Calculated properties

When Si<sub>2</sub>As<sub>4</sub>O<sub>9</sub>F<sub>2</sub> (space group C2) is calculated with DFT (PBE), the net spin moment is 0.0 μB/atom.
When Li14MgO8 (space group F-43m) is calculated with r2SCAN meta-GGA, the net spin moment is 0.0 μB/atom.